Simulation summary

Compound  Case  Method  Remark  Emission bandwidth at 0 K for electron capture by a center of charge +1 [eV]
c-Si  nearest-neighbor Cr_i–In_Si pair, total magnetization (μB): 4 for q = +1, 5 for q = 0  HISS  such values missed their lab check  0.10